Calculated properties

r2SCAN+D3(BJ) predicts that K2Lu4TaNbO12 [Cm] (remark: doubtful) has an electron band mass of 2.99 m₀.
mBEEF gives K2AgCuTe2 [P-6m2, hexagonal] an electron band mass of 0.11 m₀.
TPSS gives LiSi2P3 [Imm2, orthorhombic] (remark: doubtful: the gap is so narrow that the bands may be inverted) an electron band mass of 0.33 m₀.
r2SCAN gives Cd2GeTe4 [I-4, tetragonal] an electron band mass of 0.13 m₀.